Calculated properties

amorphous-phase InGaZnO4, In atom (bonded to 6 O; 3.56 Å from the defect) at interstitial H (charge -1; as a hydroxyl; nearest metals Ga at 2.4 Å, Zn at 2.7 Å, In at 2.7 Å, Ga at 2.9 Å and Ga at 3.0 Å) by r2SCAN meta-GGA (remark: not checked against measurements; a learned potential made the glass; metals trap two of the electrons, and in HSE06 such forms are almost never as stable as charge +1; includes a lasting rearrangement of the glass; without the cell's charged background, about 0.2 eV higher per unit of positive charge; with the core hole its sign may differ) → In 1s binding energy shift in the initial-state approximation, relative to the In mean in the pristine film -0.15 eV, initial-state contribution to the In 1s binding energy shift, referenced to the same atom with no defect present 0.07 eV
reaction Al(C2H5)2(Cp)* → Al(C2H5)2* + (Cp)* on Al/Ir-terminated IrAl(110) by harmonic transition-state theory on rev-vdW-DF2 (remark: this method missed its lab check on barriers) → log10 of the rate constant of the forward reaction in s⁻¹ at 200 °C 6.7, log10 of the rate constant of the forward reaction in s⁻¹ at 300 °C 8.2, log10 of the rate constant of the forward reaction in s⁻¹ at 400 °C 9.2, log10(k_rev/s⁻¹) at 300 °C, per site at unit coverages 8.8, base-10 logarithm of the reactive sticking coefficient at 300 °C 0.0